Simulation summary

Pt$_{2}$InSi$_{2}$ (No. 12) / DFT-HSE06 / minimum optical phonon frequency ω$_{min}$ at the Γ point (imaginary modes negative): 54.46 1/cm
TaHfSi$_{2}$C$_{4}$ (No. 156) / DFT-PBEsol / minimum optical phonon frequency ω$_{min}$ at the Γ point (imaginary modes negative): 52.43 1/cm
Cu2HgSiSeS2Te (Cm), -1.5% uniaxial strain along [100] / DFT-r2SCAN / minimum optical phonon frequency ω$_{min}$ at the Γ point (imaginary modes negative): 20.05 1/cm
RbMgSbI6 (P312), at 6 GPa / DFT-HSE06 / minimum optical phonon frequency ω$_{min}$ at the Γ point (imaginary modes negative): -34.30 1/cm
Zn$_{2}$BeTe$_{3}$ (No. 44) / DFT-r2SCAN / minimum optical phonon frequency ω$_{min}$ at the Γ point (imaginary modes negative): 59.31 1/cm / direction-averaged optical dielectric constant: 7.523 / directionally averaged long-wavelength refractive index: 2.743
ZnGaScO$_{4}$ (No. 160), +0.75% biaxial strain in the (0001) plane / DFT-r2SCAN / minimum optical phonon frequency ω$_{min}$ at the Γ point (imaginary modes negative): 106.5 1/cm / direction-averaged optical dielectric constant: 4.053 / directionally averaged long-wavelength refractive index: 2.013 / refractive index difference n$_{e}$ − n$_{o}$: -0.033
AlCu (No. 221), +0.8% biaxial strain in the (001) plane / DFT-r2SCAN (remark: doubtful: the k-mesh, or the interpolation on it, may be too coarse) / minimum optical phonon frequency ω$_{min}$ at the Γ point (imaginary modes negative): 264.5 1/cm
NiFe$_{5}$ (No. 123), -1.5% uniaxial strain along [001] / DFT-r2SCAN (remark: not the ground state) / minimum optical phonon frequency ω$_{min}$ at the Γ point (imaginary modes negative): 75.62 1/cm
CrBaF$_{6}$ (No. 166), at 4 GPa / DFT-PBEsol / minimum optical phonon frequency ω$_{min}$ at the Γ point (imaginary modes negative): -52.65 1/cm
IrNbHfTi (No. 216) / DFT-PBEsol / minimum optical phonon frequency ω$_{min}$ at the Γ point (imaginary modes negative): 145.7 1/cm / electron-phonon coupling strength λ: 0.557 / mean free path l$_{e}$ of conduction electrons at 300 K: 4.105 nm
Pb$_{5}$SrSe$_{6}$ (No. 12), at 1.5 GPa / DFT-HSE06 / minimum optical phonon frequency ω$_{min}$ at the Γ point (imaginary modes negative): 47.96 1/cm
Ga$_{5}$In$_{2}$Sb$_{7}$ (No. 160) / DFT-r2SCAN / minimum optical phonon frequency ω$_{min}$ at the Γ point (imaginary modes negative): 24.28 1/cm
hafnium triselenide (No. 11), +0.75% uniaxial strain along [010] / r²SCAN+D3(BJ) / minimum optical phonon frequency ω$_{min}$ at the Γ point (imaginary modes negative): 48.89 1/cm
TiWTa$_{2}$C$_{4}$ (No. 38) / DFT-PBEsol / minimum optical phonon frequency ω$_{min}$ at the Γ point (imaginary modes negative): 72.89 1/cm / electron-phonon coupling strength λ: 0.747 / mean free path l$_{e}$ of conduction electrons at 300 K: 2.366 nm
In$_{2}$CuCa (No. 63), at 2 GPa / DFT-r2SCAN / minimum optical phonon frequency ω$_{min}$ at the Γ point (imaginary modes negative): 72.99 1/cm
Ta$_{3}$HfC$_{2}$N$_{2}$ (No. 156) / DFT-PBEsol / minimum optical phonon frequency ω$_{min}$ at the Γ point (imaginary modes negative): 75.69 1/cm / basal-plane resistivity due to electron-phonon scattering at 300 K: 41.69 uOhm cm / phonon contribution to the c-axis resistivity at 300 K: 51.70 uOhm cm / electron-phonon coupling strength λ: 0.747 / mean free path l$_{e}$ of conduction electrons at 300 K: 3.164 nm